Calculated properties

formula; symmetry; case; theory; remark; result; measured
Sr3HfTiMnO9; P3m1; -; hybrid DFT (HSE06); -; total magnetic moment per atom 0.20 μB per atom; -
willemite-II Si3N4; -; +1% biaxial strain in the (001) plane; PBE0@PBE; -; calculated band gap 6.13 eV; unstrained Si3N4 (amorphous): band gap 5.0 eV (298 K)
Cr3Ni5; Cmmm; -; optPBE-vdW; doubtful; V/N 11.4 Å^3/atom; -
ordered Zn0.875Hg0.125Se0.875Te0.125; P3m1; -; hybrid DFT (HSE06); -; calculated band gap 1.14 eV; -
Ni3AgIn2Bi; Cm; -; optPBE-vdW; -; density of states within about 0.2 eV of the Fermi energy 0.594 states/eV per atom; -
YIrAgAl5; C2/m; -; SevenNet-0 (machine-learned potential); -; V/N 18.4 Å^3/atom; -
Re3PtS4Te4; R3m; -; hybrid DFT (HSE06); -; density of states within about 0.4 eV of the Fermi energy 0.317 states/eV per atom; -
L12 VPd3; -; +1% biaxial strain in the (001) plane, other dimensions held; PBEsol+SOC; -; "density of states within about 0.2 eV of the Fermi energy 1.235 states/eV per atom; highest spin moment of any atom 1.366 μB; largest magnitude of the atomic orbital moment μL 0.025 μB"; -